DFT results

formula  space group  method  result
La3InCrS7  P1  DFT-r2SCAN  average electron effective mass 8.00 m_0
LiBaCeSe3  Cmcm  r2SCAN+rVV10  mean Li Bader volume 3.6 Å^3; mean Ba Bader volume 28.0 Å^3; mean Ce Bader volume 21.1 Å^3; mean Se Bader volume 38.4 Å^3
PdPt$_3$Ge$_2$  No. 26  DFT-r2SCAN  Pd 4d electron count per atom (filled states) 9.3; occupied Pd 4d band center relative to the Fermi level -3.10 eV; Pt 5d electron count per atom (filled states) 9.0; occupied Pt 5d band center relative to the Fermi level -3.80 eV; Ge 4s electron count per atom (filled states) 1.4; occupied Ge 4s band center relative to the Fermi level -10.06 eV
Mo$_2$RuPd  No. 139  DFT-r2SCAN  unscreened Drude plasma energy 6.96 eV; lowest principal unscreened plasma frequency 6.14 eV; lowest plasmon energy ħω_pl 9.95 eV; −Re(ε)/Im(ε) at a wavelength of 633 nm 0.04; absorptance averaged over the solar spectrum in the opaque limit 32 %; daylight transmission at 10 nm thickness 9 %
Ca3Mg7Pd4  C2/m  DFT-r2SCAN  reflectance at a wavelength of 450 nm 67 %; reflectance at a wavelength of 550 nm 78 %; reflectance at a wavelength of 633 nm 80 %; reflectance at a wavelength of 650 nm 81 %
Gd(SeO$_3$)F  No. 2  DFT-r2SCAN  effective DOS N$_v$ (T = 300 K) 1.1e+20 cm⁻³; ΔE to next VB (same spin) 0.05 eV; energy distance to the opposite-spin VBM 0.06 eV
Au$_2$AgSn  No. 225  DFT-r2SCAN  Au 5d electron count per atom (filled states) 9.7; occupied Au 5d band center relative to the Fermi level -4.64 eV; Ag 4d electron count per atom (filled states) 9.9; occupied Ag 4d band center relative to the Fermi level -4.69 eV; Sn 5s electron count per atom (filled states) 1.8; occupied Sn 5s band center relative to the Fermi level -6.97 eV
CeNbO$_4$Cl  No. 12  r2SCAN+SOC  magnitude of the valence-band spin splitting 0.00 meV; valence-band spin-splitting coefficient α 0.00 eV Å; magnitude of the conduction-band spin splitting 0.00 meV; spin-splitting coefficient α$_{CB}$ 0.00 eV Å
NaLa$_2$RuO$_6$  No. 14  DFT-r2SCAN  hole effective mass along the b axis 3.1 m_0; hole effective mass at 12° from the a axis 6.5 m_0; hole eff. mass (12° from ab-plane normal) 19 m_0
Zr$_2$NbRu$_3$  No. 65  DFT-r2SCAN  resistivity–mean free path product along the worst axis 17.9 ×10⁻¹⁶ Ω m²
LaNiIrAl5  Imm2  DFT-r2SCAN  σ$_{abs}$/V for a small spherical nanoparticle in water at λ = 400–700 nm 17 μm²/μm³; σ$_{abs}$/V for a small spherical nanoparticle in water at λ = 700–1350 nm 5.3 μm²/μm³
RbLiPa$_2$S$_5$  No. 140  DFT-r2SCAN  effective DOS N$_v$ (T = 300 K) 1.4e+20 cm⁻³; ΔE to next VB (same spin) 0.09 eV; energy distance to the opposite-spin VBM 1.61 eV